Computed values

When the band of the O-C stretch of CH3 bonded to O (mixed with the Hf-O stretch of O bonded to C and Hf; the highest in wavenumber of 3 such; one mode per cell) at the reacting site after the step O-H* + Hf(OMe)4 → O-Hf(OMe)3* + MeOH on α-cristobalite SiO2(101) with 4.9 single silanols per nm² (1.6 nm² cell) is calculated with r2SCAN+rVV10 (remark: not checked against measurements; the product may have lower forms), the IR intensity per cell with the field normal to the surface is 170 km/mol.